Computed values

The reaction [C5H4N]* + Mo(PhEt)2 → [C5H4N]Mo(PhEt)* + PhEt (Mo(PhEt)2 = bis(ethylbenzene)molybdenum) at a full inhibitor layer of pyridine (bound by pyridine → C5H4N* + ½ H2; 4.7 per nm²), less one molecule per cell, on pristine W(110) (10 Pa gas pressure, 1.48 nm² cell) was studied in transition-state theory on optB88-vdW//r²SCAN+rVV10 (remark: not checked against measurements; from a constrained structure, not a true saddle; the top may be a constrained point on the way into the layer; with estimated vibrations), where its log10 of the rate constant from the adsorbed state in s⁻¹ at 250 °C equals -14.6.